Calculated properties

Within r2SCAN, the 12 O atoms (those within 4 Å of the defect) at interstitial H (charge -1; as H on metal; nearest metals Ga at 1.6 Å, Zn at 2.2 Å, Ga at 2.5 Å, Zn at 2.9 Å and Zn at 3.0 Å) in amorphous Ga-Zn-O with Ga:Zn = 1:1 (remark: not checked against measurements; a learned potential made the glass; usually not the lowest form at this charge; without the cell's charged background, about 0.2 eV higher per unit of positive charge) is found to have a site-averaged initial-state O 1s CLBE shift relative to the same sites without the defect of -0.15 eV. Within r2SCAN, Al on Si's site next to interstitial O in 4H-SiC (P63mc) (in its lowest form at each charge) (remark: not checked against measurements) is found to have a relaxation volume of the defect with charge 0 of 13.1 Å³, a formation energy sensitivity to equibiaxial tensile strain in the (001) plane for the defect with charge 0, ∂E_form/∂ε of -288 meV/%, a strain derivative of the defect formation energy for uniaxial stress along [100] (tensile strain positive), charge state 0, minimum over defect orientations of -140 meV/% and a strain derivative of the defect formation energy for uniaxial stress along [100] (tensile strain positive), charge state 0, maximum over defect orientations of -67 meV/%. A recoiling Si atom in SiGe (F-43m) (bonded to 4 Ge, 144-atom cell at 0 K, kicked along [-1 0.15 0.55], 46° from pointing at a bonded neighbour, on a line that passes 1.1 Å from the Ge atom 4.5 Å ahead, one trajectory after a recoil of 29.7 eV) was studied in r2SCAN molecular dynamics, where its PE at 3.97 fs, referenced to the perfect lattice equals 1.81 eV, its PE at 4.78 fs, referenced to the perfect lattice equals 2.51 eV, its PE at 7.29 fs, referenced to the perfect lattice equals 4.81 eV, its PE at 10.8 fs, referenced to the perfect lattice equals 6.42 eV, its PE at 16.22 fs, referenced to the perfect lattice equals 6.38 eV and its PE at 25.18 fs, referenced to the perfect lattice equals 16.39 eV. Within RPBE on rescaled rev-vdW-DF2 geometries, H absorbed interstitially just under the (100) surface of Rh (10.4 H/nm² adlayer (6 per cell), weakest-bound atom placed in its most stable position 2.15 to 4.3 Å beneath the surface, all others adsorbed) (remark: the same calculation in rev-vdW-DF2 missed its lab check on pure metals) is found to have an E − E(H on surface) of 0.69 eV. Within rev-vdW-DF2, the reaction Al(N(CH3)2)2Cl* → Al(N(CH3)2)Cl* + N(CH3)2* on Al/Cu-terminated θ-CuAl2(101) (remark: this method missed its lab check) is found to have an activation energy (Ea) relative to the adsorbed reactant state of 0.64 eV and an apparent activation energy relative to the gas-phase reactant of -1.83 eV. Within HSE06, a Si dangling bond with three Si back-bonds in the near-interface region of Si(001) covered by HfO2 (0.7 Å into the Si from interface 2, the lower (001) face of Si against HfO2, total charge 0, reaction: Si-F + H2O → Si-OH + HF) (remark: one path at one site in one model; an end point may not be fully relaxed; the path dips below its start; the path dips below its end; not checked against measurements) is found to have a reaction energy ΔEr (EFS − EIS) of 0.26 eV. Within rev-vdW-DF2//r2SCAN+rVV10, the removal of one surface atom as GeCl2(g) on Ge(111):H with one H on every top-layer Ge atom, after uptake of 3.2 HCl per nm² (A = 1.25 nm² per surface cell) (remark: not checked against measurements; a rebuilt layer, which a real surface needn't reach; an upper bound) is found to have a minimum removal energy over the sites sampled, any ligands coming from the surface of 2.54 eV. Within r2SCAN ΔSCF on r2SCAN+rVV10 geometries, a surface O atom (bonded to H and Zn, and to Hf of the adsorbate; donating an H bond to O; 0.6 Å above the adsorbate-free surface's top heavy atom) beside the adsorbed product of the step O-H* + Hf(NMe2)4 → O-Hf(NMe2)3* + HNMe2 on hydroxylated wz-ZnO(0001) (5.6 μ-OH nm⁻²) (adsorbate coverage of 0.92 per nm²) (remark: its lab check passed, but had no case like this; the slab has an unscreened polarization field; the slab's own field lowers the top's lines by roughly 0.2 eV against the substrate's; the product may have lower forms) is found to have an O 1s BE (vs. E_vac of the adsorbate-free surface, one-point calibration to experiment) of 534.35 eV, a ΔBE(O 1s) vs. the substrate peak of 1.08 eV and an O 1s BE shift from the substrate line (initial-state part only) of 0.09 eV. A tellurium–oxygen defect pair (Te_Si–O_i) in c-Si (charge +1, spin 1/2, about Cs symmetry, nucleus: Si with 4 Si at 2.35 to 2.36 Å, 3.63 Å from the atom with the most spin, mean of 2 alike) was studied in PBEsol on HSE06 geometries (remark: probably depends on the cell's size), where its atomic spin population (Voronoi partitioning) equals 0.011 electrons. Interstitial Mo in monoclinic ZrO2 (P21/c) was studied in r2SCAN with HSE06 band edges (remark: a lower state may be missing; less sure for a partly filled d or f shell; a charge may not be stable; the host's gap may be too narrow), where its (0/-1) CTL above the VBM equals 4.70 eV, its (0/-1) CTL below the CBM equals 0.51 eV, its (-1/-2) CTL above the VBM equals 4.93 eV and its (-1/-2) CTL below the CBM equals 0.28 eV. An aluminum–tantalum defect pair (Al_Hf–Ta_Hf) in ordered Hf0.5Zr0.5O2 (Pc) (polar orthorhombic phase, Hf and Zr in alternate (001) planes, charge +1, spin 1/2, about C1 symmetry, nucleus: Hf with 7 O at 2.05 to 2.27 Å, 3.72 Å from the atom with the most spin) was studied in r2SCAN on HSE06 geometries (remark: the isotropic part lacks core polarization), where its isotropic component of the ¹⁷⁷Hf hyperfine tensor equals -6.96 MHz and its ¹⁷⁷Hf anisotropic hyperfine parameter b (A∥ = a + 2b) equals 0.18 MHz. heavily doped InGaZnO4 (R3m) in which 1.4×10²¹ lutetium atoms per cm³ replace 11.1% of the zinc atoms (Ga/Zn layer-ordered crystal, periodic neutral dopants, pristine r2SCAN cell, no SOC) was studied in r2SCAN (remark: the same calculation in HSE06 missed its lab check), where its Fermi level position above the VBM equals 3.233 eV, its shift of the absorption edge to higher energy equals 1.497 eV, its electron conductivity effective mass equals 0.468 m0 and its bare plasma frequency ωp equals 2.00 eV. A tellurium–vacancy defect pair (Te_As–Vac_Ga) in cubic GaAs (most stable configuration of each charge state) was studied in DD-r2SCAN (remark: the spin is unsure), where its minimum principal component of the elastic dipole tensor for q = 0 (positive = expansive) equals -2.6 eV, its intermediate eigenvalue of the elastic dipole tensor in charge state 0 (positive for lattice expansion) equals -2.4 eV and its maximum eigenvalue of the elastic dipole tensor Pij for q = 0 (positive = expansive) equals 2.3 eV. the H interstitial near the amorphous SiO2/monolayer MoS2 interface (0.4 Å into monolayer MoS2 from interface 2, bonded to 1 O in charge state +1 and to 1 S in charge state -1) was studied in HSE06+D3(BJ) (remark: one site in one model; not converged with the cell's size; this method missed its lab check), where its Et − EV (0/-1, ML MoS2) equals 1.79 eV, its (0/-1) transition level below the conduction band minimum of monolayer MoS2 equals 0.33 eV, its (0/-1) charge transition level above the VBM of amorphous SiO2 equals 4.56 eV and its Ec − E(0/-1), amorphous SiO2 equals 2.91 eV. Within RPBE//r2SCAN+rVV10, the reaction Zr(tfac)3* + F* → Zr vacancy + ZrF(tfac)3(g) (tfac = trifluoroacetylacetonate) at a top Zr atom (originally bonded to 6 F) on (100)-oriented β-ZrF4 surface (A = 1.54 nm² per surface cell) (remark: not checked against measurements; a state may be metastable; crowded by its periodic images) is found to have a desorption energy of the volatile etch product of -2.14 eV. the Mo_Ru defect 2.1 Å beneath the Al/Ru-terminated (110) surface of RuAl was studied in BEEF-vdW on rescaled rev-vdW-DF2 geometries (remark: the same calculation in rev-vdW-DF2 missed its lab check on pure metals), where its E_f(Mo_Ru) with respect to solid Mo and Ru equals 0.34 eV and its energy of segregation from the corresponding site 4.2 Å deep to this site (negative if favorable) equals -0.78 eV.